First-principles data

| Formula | Space group | Case | Method | Result |
|---|---|---|---|---|
| rhombohedral BrCl₂Cs | R3̄m | - | MS2 | hole mass (harmonic mean over directions) 2.954 m_e |
| Bi2TaNbO8 | P2 | 1 + 1 superlattice | MACE-MPA-0 (machine-learned potential) | bulk modulus 94 GPa |